Computed values

formula & space group & case & functional & result \\
\hline
TiHfCN & Pm, #6 & point defect Cl$_{\mathrm{C}}$ (site 3 of 4), x_Cl = 25% & DFT-r2SCAN & lattice constant a 6.411 Å; lattice constant b 4.503 Å; lattice constant c 7.192 Å; mean distance from the doped site to its 6 nearest neighbours 2.414 Å; change in volume per atom 5.735 % \\
ordered In$_{0.2}$Al$_{0.8}$P$_{0.6}$As$_{0.4}$ & Cm, #8 & point defect Se$_{\mathrm{P}}$ (next to 4 Al), substitution level 1/9 & DFT-PBE & lattice constant a 6.989 Å; lattice constant b 4.042 Å; lattice constant c 16.57 Å; mean distance from the doped site to its 4 nearest neighbours 2.585 Å; change in volume per atom 1.089 % \\